Simulation summary

At the GFN1-xTB (tight binding) level, ordered AlAs0.25P0.75 in P-43m, #215 shows a VRH shear modulus G of 35.77 GPa, an isotropic Young's modulus in the Voigt–Reuss–Hill (VRH) scheme of 91.62 GPa, an ω_max(Γ) of the simulation cell of 379.9 cm⁻¹, an excess enthalpy over a mechanical mixture of F-43m AlAs and F-43m AlP of -21.69 meV/atom, a ν_H of 0.281 and an empirical-model Hv of 5.401 GPa.

According to DFT-r2SCAN, CsRbSnCl6 in F-43m, #216 has a VRH shear modulus G of 7.05 GPa, an isotropic Young's modulus in the Voigt–Reuss–Hill (VRH) scheme of 17.86 GPa, an ω_max(Γ) of the simulation cell of 302.3 cm⁻¹, an excess enthalpy over a mechanical mixture of Fm-3m Cs2SnCl6 and Fm-3m Rb2SnCl6 of 2.391 meV/atom, a ν_H of 0.266 and a longitudinal sound speed in the polycrystalline material of 2.588 km/s.

According to PET-OMat-S (machine-learned potential), Ta2B in Pbcn has a VRH shear modulus G of 57.47 GPa and an isotropic Young's modulus in the Voigt–Reuss–Hill (VRH) scheme of 157.8 GPa.

At the DFT (LDA) level, α-PbO in P4/nmm shows a VRH shear modulus G of 18.99 GPa, an isotropic Young's modulus in the Voigt–Reuss–Hill (VRH) scheme of 48.81 GPa, an elastic stiffness c11 of 86.58 GPa, an elastic stiffness c12 of 79.72 GPa, an elastic stiffness c13 of 19.23 GPa and an elastic stiffness c33 of 28.11 GPa.

According to SevenNet-l3i5 (machine-learned potential), ordered Cd0.2Hg0.8Te in I-4m2, #119 has a VRH shear modulus G of 12.02 GPa, an isotropic Young's modulus in the Voigt–Reuss–Hill (VRH) scheme of 32.21 GPa, an elastic stiffness c11 of 53.68 GPa, an elastic stiffness c12 of 18.07 GPa, an elastic stiffness c13 of 29.19 GPa and an elastic stiffness c33 of 42.39 GPa. As measured, Cd0.2Hg0.8Te (alloy, F-43m) has a Young's modulus of 48.1 GPa (single crystal, (111) face, Bridgman-grown).

At the DFT-PBEsol level, Mg2ZnO3 in P2_1/m, #11 shows a VRH shear modulus G of 99.66 GPa, an isotropic Young's modulus in the Voigt–Reuss–Hill (VRH) scheme of 249.2 GPa, a ν_H of 0.250, a longitudinal sound speed in the polycrystalline material of 7.949 km/s, a S-wave velocity of the polycrystalline material of 4.588 km/s and a Debye temperature from elastic constants of 716.8 K.

According to PET-MAD-S 1.6 (machine-learned potential), TaNbN in P1, #1 has a VRH shear modulus G of 99.20 GPa, an isotropic Young's modulus in the Voigt–Reuss–Hill (VRH) scheme of 260.2 GPa, an ω_max(Γ) of the simulation cell of 602.7 cm⁻¹ and an excess enthalpy over a mechanical mixture of P-31m Nb2N and P-31m Ta2N of -10.31 meV/atom.

According to PET-OMat-S (machine-learned potential), ordered Mg0.25Cd0.25Hg0.25Zn0.25Te in I-4, #82 has a VRH shear modulus G of 14.77 GPa, an isotropic Young's modulus in the Voigt–Reuss–Hill (VRH) scheme of 38.93 GPa, an elastic stiffness c11 of 47.13 GPa, an elastic stiffness c12 of 29.58 GPa, an elastic stiffness c13 of 29.87 GPa and an elastic stiffness c33 of 48.01 GPa.

According to DFT (LDA), ordered GeTe0.5Se0.5 in Pm, #6 has a VRH shear modulus G of 31.50 GPa, an isotropic Young's modulus in the Voigt–Reuss–Hill (VRH) scheme of 77.31 GPa, an excess enthalpy over a mechanical mixture of R3m GeTe and R3m GeSe of 26.34 meV/atom, a ν_H of 0.227, a longitudinal sound speed in the polycrystalline material of 3.828 km/s and a S-wave velocity of the polycrystalline material of 2.274 km/s.

At the MACE-MPA-0 (machine-learned potential) level, ordered Ge2.5Si1.5C in R3m, #160 shows a VRH shear modulus G of 33.50 GPa, an isotropic Young's modulus in the Voigt–Reuss–Hill (VRH) scheme of 87.89 GPa, an elastic stiffness c11 of 128.1 GPa, an elastic stiffness c12 of 58.86 GPa, an elastic stiffness c13 of 46.42 GPa and an elastic stiffness c33 of 140.4 GPa.

According to PET-OMat-S (machine-learned potential), Cd3HgSe4 in P-43m has a VRH shear modulus G of 14.59 GPa, an isotropic Young's modulus in the Voigt–Reuss–Hill (VRH) scheme of 39.38 GPa, an excess enthalpy over a mechanical mixture of F-43m HgSe and F-43m CdSe of 3.589 meV/atom, a ν_H of 0.349, a longitudinal sound speed in the polycrystalline material of 3.273 km/s and a S-wave velocity of the polycrystalline material of 1.575 km/s.

According to rigid-ion Morse (force field), Sc2ZnO4 in Fd-3m, #227 has a VRH shear modulus G of 75.79 GPa, an isotropic Young's modulus in the Voigt–Reuss–Hill (VRH) scheme of 197.6 GPa, an elastic stiffness c11 of 251.8 GPa, an elastic stiffness c12 of 125.4 GPa, an elastic stiffness c44 of 85.57 GPa and a ν_H of 0.303.